Relaxed structures from a DFT study of C on O's site next to interstitial H in HfO2 (Pca21); at a 3-fold site of O

They can include metastable forms, forms that only their symmetry keeps from distorting, and reference structures, such as a clean host or a free molecule. Many lattices were held, and may come from another functional. Learned potentials proposed many of the starting structures, and made any amorphous part.

A supercell with the defect (1 C, 1 H, 32 Hf and 63 O atoms, charge +3), relaxed in r2SCAN:
97
Lattice="10.4922 0 0 0 5.0301 10.1176 5.2461 -10.0602 0" pbc="T T T"
Hf 8.048 -6.209 0.013
Hf 5.425 -3.858 0.002
Hf 8.035 -1.179 0.003
O 11.823 -5.309 1.204
O 6.64 -5.236 1.268
O 4.016 -4.862 1.267
O 9.251 -4.831 1.283
O 1.398 -0.196 1.28
O 6.625 -0.204 1.253
O 4.019 0.21 1.263
O 9.254 0.202 1.266
O 5.96 -7.922 1.832
O 11.188 -7.911 1.83
O 8.583 -7.203 1.829
O 13.819 -7.192 1.816
O 5.937 -2.872 1.827
O 11.191 -2.857 1.798
O 8.562 -2.158 1.828
O 3.363 -2.146 1.762
Hf 12.907 -3.856 2.258
Hf 5.118 -6.263 2.471
Hf 10.32 -6.198 2.539
Hf 7.683 -3.859 2.526
Hf 10.313 -1.162 2.518
Hf 5.098 -1.138 2.456
Hf 2.474 1.147 2.523
Hf 7.695 1.171 2.509
O 6.443 -5.251 3.802
O 11.717 -5.026 3.772
O 9.033 -4.864 3.816
O 1.254 -0.261 3.84
O 6.467 -0.229 3.794
O 3.887 0.154 3.809
O 9.114 0.222 3.8
O 3.759 -4.556 3.903
O 12.419 -7.875 4.324
O 15.027 -7.076 4.334
C 3.195 -3.254 4.25
O 9.855 -2.197 4.312
O 1.926 2.118 4.344
O 9.818 -7.179 4.37
O 7.135 -2.841 4.354
O 4.314 -2.353 4.361
Hf 5.462 1.18 5.049
Hf 8.04 -6.263 5.073
Hf 13.26 -6.232 5.123
Hf 10.522 -3.937 5.105
Hf 8.076 -1.159 5.056
Hf 10.639 1.223 5.061
Hf 5.585 -3.939 5.176
Hf 2.781 -0.941 5.204
H 13.303 -3.38 5.267
O 11.88 -5.208 6.324
O 6.661 -0.21 6.317
O 4.02 0.237 6.319
O 9.285 0.189 6.324
O 6.704 -5.22 6.356
O 9.272 -4.866 6.356
O 14.547 -4.85 6.353
O 11.88 -0.082 6.357
O 11.317 -2.764 6.662
O 8.627 -2.206 6.827
O 5.984 -2.859 6.912
O 3.339 -2.102 6.919
O 0.697 2.213 6.865
O 5.962 2.151 6.861
O 3.327 2.872 6.899
O 8.558 2.855 6.862
Hf 10.341 -6.236 7.619
Hf 15.559 -6.203 7.627
Hf 12.958 -3.855 7.607
Hf 5.096 -1.167 7.627
Hf 10.336 -1.175 7.573
Hf 7.697 1.151 7.6
Hf 7.734 -3.84 7.651
Hf 2.442 1.231 7.667
O 11.721 -5.205 8.843
O 11.706 -0.189 8.835
O 6.473 -5.234 8.863
O 9.112 -4.839 8.866
O 14.335 -4.829 8.868
O 6.484 -0.198 8.864
O 3.855 0.195 8.855
O 9.091 0.18 8.851
O 7.175 -2.878 9.439
O 12.39 -2.857 9.364
O 4.559 -2.168 9.423
O 9.782 -2.182 9.352
O 7.155 2.166 9.398
O 4.538 2.856 9.399
O 9.772 2.858 9.401
O 1.913 2.141 9.476
Hf 5.411 -3.883 10.115
Hf 10.659 -3.847 10.114
Hf 13.286 -1.195 10.084
Hf 10.606 1.138 10.093
Hf 2.795 3.877 10.111

A supercell with the defect (1 C, 1 H, 32 Hf and 63 O atoms, charge +3), relaxed in HSE06:
97
Lattice="10.4922 0 0 0 5.0301 10.1176 5.2461 -10.0602 0" pbc="T T T"
Hf 5.409 -8.91 0.004
Hf 10.657 -8.873 0.001
Hf 8.045 -6.212 0.02
Hf 5.422 -3.853 0.009
Hf 2.792 -1.156 0.001
Hf 8.034 -1.182 0.011
O 11.83 -5.3 1.204
O 6.647 -5.227 1.272
O 4.021 -4.867 1.274
O 9.258 -4.839 1.287
O 1.407 -0.185 1.284
O 6.633 -0.196 1.258
O 4.029 0.201 1.268
O 9.263 0.191 1.27
O 3.372 -2.154 1.749
O 5.969 -7.911 1.821
O 11.199 -7.9 1.817
O 8.592 -7.213 1.816
O 13.831 -7.203 1.802
O 5.946 -2.859 1.814
O 11.203 -2.846 1.788
O 8.572 -2.17 1.818
Hf 12.909 -3.853 2.262
Hf 5.122 -6.267 2.475
Hf 10.321 -6.2 2.543
Hf 7.682 -3.856 2.535
Hf 10.313 -1.165 2.526
Hf 5.1 -1.137 2.46
Hf 2.476 1.15 2.53
Hf 7.697 1.176 2.516
O 6.432 -5.241 3.804
O 11.7 -5.014 3.769
O 9.023 -4.873 3.822
O 1.248 -0.256 3.847
O 6.458 -0.216 3.796
O 3.879 0.145 3.812
O 9.105 0.213 3.804
O 3.747 -4.558 3.913
C 3.198 -3.264 4.247
O 12.411 -7.861 4.313
O 15.019 -7.086 4.322
O 7.126 -2.831 4.344
O 9.849 -2.208 4.301
O 1.917 2.128 4.332
O 9.808 -7.19 4.356
O 4.304 -2.367 4.353
Hf 8.041 -6.268 5.079
Hf 13.264 -6.237 5.136
Hf 10.518 -3.937 5.112
Hf 8.076 -1.161 5.065
Hf 5.464 1.186 5.056
Hf 10.642 1.224 5.068
Hf 5.588 -3.936 5.184
Hf 2.788 -0.941 5.215
H 13.288 -3.375 5.257
O 11.892 -5.197 6.324
O 6.675 -0.197 6.321
O 4.036 0.223 6.321
O 9.299 0.178 6.328
O 6.716 -5.205 6.356
O 9.283 -4.877 6.361
O 14.558 -4.859 6.358
O 11.895 -0.07 6.361
O 11.323 -2.755 6.652
O 8.636 -2.217 6.816
O 5.973 2.165 6.849
O 5.994 -2.848 6.903
O 3.348 -2.111 6.909
O 0.705 2.226 6.852
O 8.568 2.844 6.851
O 3.336 2.86 6.886
Hf 10.34 -6.24 7.626
Hf 15.559 -6.207 7.636
Hf 12.957 -3.851 7.612
Hf 5.095 -1.172 7.636
Hf 10.337 -1.181 7.579
Hf 7.696 1.155 7.609
Hf 7.734 -3.835 7.659
Hf 2.441 1.238 7.677
O 11.71 -5.195 8.846
O 11.691 -0.176 8.837
O 6.461 -5.223 8.867
O 9.099 -4.848 8.871
O 14.322 -4.838 8.872
O 6.47 -0.186 8.868
O 3.84 0.184 8.86
O 9.079 0.17 8.857
O 12.378 -2.844 9.349
O 9.772 -2.193 9.341
O 7.163 -2.866 9.427
O 4.549 -2.178 9.412
O 7.142 2.178 9.387
O 4.525 2.844 9.385
O 9.759 2.847 9.389
O 1.899 2.156 9.461
Hf 13.283 -1.2 10.091
Hf 10.602 1.14 10.099

A supercell with the defect (1 C, 1 H, 32 Hf and 63 O atoms, charge +3), relaxed in PBEsol:
97
Lattice="10.4922 0 0 0 5.0301 10.1176 5.2461 -10.0602 0" pbc="T T T"
Hf 8.049 -6.208 0.011
Hf 5.426 -3.859 -0.001
Hf 8.037 -1.179 0.001
O 11.819 -5.315 1.207
O 6.639 -5.236 1.272
O 4.016 -4.861 1.27
O 9.25 -4.83 1.287
O 1.397 -0.198 1.284
O 6.625 -0.205 1.256
O 4.018 0.21 1.267
O 9.254 0.203 1.27
O 5.961 -7.923 1.828
O 11.187 -7.914 1.829
O 8.584 -7.202 1.827
O 13.82 -7.192 1.813
O 5.937 -2.872 1.823
O 11.19 -2.858 1.794
O 8.563 -2.157 1.826
O 3.363 -2.144 1.766
Hf 12.905 -3.856 2.257
Hf 5.117 -6.264 2.468
Hf 10.32 -6.197 2.537
Hf 7.681 -3.86 2.524
Hf 10.312 -1.161 2.516
Hf 5.098 -1.137 2.454
Hf 2.473 1.146 2.522
Hf 7.694 1.17 2.506
O 6.447 -5.255 3.805
O 11.722 -5.025 3.776
O 9.035 -4.862 3.819
O 1.251 -0.257 3.843
O 6.469 -0.23 3.798
O 3.889 0.153 3.813
O 9.113 0.224 3.803
O 3.759 -4.555 3.91
C 3.202 -3.253 4.25
O 12.419 -7.875 4.321
O 15.028 -7.072 4.332
O 9.852 -2.194 4.311
O 1.927 2.117 4.343
O 9.818 -7.177 4.369
O 7.135 -2.842 4.351
O 4.316 -2.353 4.358
Hf 5.462 1.179 5.046
Hf 8.041 -6.261 5.07
Hf 13.259 -6.229 5.12
Hf 10.524 -3.937 5.103
Hf 8.079 -1.157 5.054
Hf 10.64 1.224 5.057
Hf 5.589 -3.941 5.175
Hf 2.779 -0.942 5.203
H 13.295 -3.374 5.281
O 11.876 -5.208 6.329
O 6.658 -0.211 6.32
O 4.017 0.239 6.324
O 9.283 0.192 6.328
O 6.704 -5.222 6.362
O 9.27 -4.865 6.36
O 14.543 -4.845 6.358
O 11.874 -0.083 6.362
O 11.318 -2.764 6.66
O 8.627 -2.204 6.825
O 5.986 -2.859 6.911
O 3.338 -2.101 6.916
O 5.962 2.149 6.858
O 0.697 2.212 6.862
O 3.327 2.874 6.898
O 8.557 2.858 6.86
Hf 10.34 -6.235 7.616
Hf 15.557 -6.202 7.625
Hf 12.957 -3.856 7.603
Hf 5.094 -1.165 7.624
Hf 10.334 -1.174 7.571
Hf 7.695 1.15 7.597
Hf 7.733 -3.839 7.65
Hf 2.44 1.231 7.664
O 11.723 -5.207 8.848
O 11.707 -0.19 8.839
O 6.474 -5.236 8.868
O 9.114 -4.838 8.87
O 14.336 -4.829 8.873
O 6.485 -0.2 8.869
O 3.857 0.196 8.858
O 9.091 0.18 8.855
O 9.781 -2.181 9.349
O 7.175 -2.88 9.439
O 12.389 -2.857 9.362
O 4.559 -2.167 9.419
O 7.154 2.164 9.394
O 4.537 2.858 9.399
O 9.771 2.858 9.397
O 1.914 2.138 9.476
Hf 5.412 -3.885 10.112
Hf 10.66 -3.848 10.111
Hf 13.288 -1.193 10.082
Hf 10.607 1.136 10.091
Hf 2.797 3.876 10.11

A supercell with the defect (1 C, 1 H, 32 Hf and 63 O atoms, charge +3), relaxed in RPBE:
97
Lattice="10.4922 0 0 0 5.0301 10.1176 5.2461 -10.0602 0" pbc="T T T"
Hf 8.051 -6.207 0.004
O 11.81 -5.325 1.202
O 6.614 -0.217 1.245
O 6.629 -5.251 1.262
O 4.009 -4.85 1.26
O 9.24 -4.818 1.274
O 1.385 -0.211 1.272
O 4.005 0.225 1.256
O 9.241 0.219 1.259
O 13.8 -7.17 1.841
O 5.918 -2.891 1.845
O 11.167 -2.876 1.818
O 3.342 -2.124 1.782
O 8.544 -2.139 1.847
O 5.942 -7.941 1.853
O 11.17 -7.93 1.852
O 8.568 -7.185 1.85
Hf 12.903 -3.851 2.252
Hf 5.095 -1.139 2.447
Hf 5.114 -6.26 2.465
Hf 10.321 -6.196 2.533
Hf 7.681 -3.861 2.515
Hf 10.311 -1.157 2.506
Hf 2.472 1.144 2.515
Hf 7.693 1.167 2.501
O 6.46 -5.266 3.797
O 11.744 -5.041 3.772
O 9.049 -4.848 3.805
O 1.262 -0.273 3.827
O 6.477 -0.248 3.789
O 3.899 0.164 3.805
O 9.126 0.237 3.792
O 3.772 -4.549 3.892
C 3.196 -3.247 4.25
O 12.435 -7.897 4.343
O 9.872 -2.176 4.329
O 9.84 -7.156 4.393
O 15.043 -7.057 4.354
O 7.148 -2.855 4.367
O 4.32 -2.341 4.369
O 1.947 2.099 4.366
Hf 8.079 -1.156 5.044
Hf 5.459 1.174 5.041
Hf 10.638 1.225 5.05
Hf 8.044 -6.257 5.062
Hf 13.255 -6.226 5.108
Hf 10.534 -3.933 5.09
Hf 5.587 -3.945 5.167
Hf 2.771 -0.947 5.187
H 13.304 -3.384 5.272
O 11.866 -5.221 6.32
O 9.261 -4.846 6.345
O 14.533 -4.837 6.348
O 6.641 -0.229 6.309
O 11.859 -0.099 6.349
O 9.268 0.206 6.317
O 3.999 0.252 6.314
O 6.691 -5.241 6.354
O 11.314 -2.774 6.669
O 8.612 -2.187 6.843
O 5.97 -2.878 6.926
O 3.326 -2.091 6.93
O 5.943 2.128 6.881
O 0.682 2.19 6.886
O 3.311 2.894 6.92
O 8.54 2.875 6.881
Hf 10.342 -6.232 7.606
Hf 15.557 -6.202 7.617
Hf 12.96 -3.858 7.6
Hf 7.734 -3.843 7.642
Hf 5.095 -1.163 7.616
Hf 10.334 -1.173 7.563
Hf 7.696 1.148 7.587
Hf 2.442 1.226 7.654
O 11.738 -5.221 8.838
O 11.725 -0.207 8.83
O 3.874 0.21 8.847
O 9.106 0.192 8.841
O 6.489 -5.25 8.856
O 9.131 -4.825 8.856
O 14.352 -4.815 8.862
O 6.502 -0.217 8.858
O 12.408 -2.875 9.385
O 4.576 -2.15 9.442
O 9.8 -2.166 9.366
O 7.176 2.144 9.417
O 4.56 2.877 9.42
O 9.792 2.876 9.421
O 7.194 -2.898 9.458
O 1.936 2.116 9.501
Hf 5.415 -3.886 10.105
Hf 10.662 -3.851 10.107
Hf 13.289 -1.189 10.077
Hf 10.61 1.135 10.084
Hf 5.428 1.167 10.109
Hf 2.799 3.878 10.099
Hf 8.037 3.853 10.11
